DFT results

Task: estimate the DFT-HSE06 result for a Cd-on-Ca substitution (Cd_Ca) in CaFeCoC₂ (I-4m2) (substitution level 1/5).
Answer: substitutional energy 2.9 eV

Q: What does DFT-PBEsol give for Sc₆ZnTe₂ (P-62m) (remark: without LO-TO splitting)?
A: The maximum zone-center phonon frequency (no LO-TO splitting) is 243 1/cm.